DFT results

## Zr<sub>3</sub>W<sub>2</sub> [I4/mmm, no. 139], +1.6% uniaxial strain along [001]
DFT (LDA) results
volume per atom: 19 Å³/atom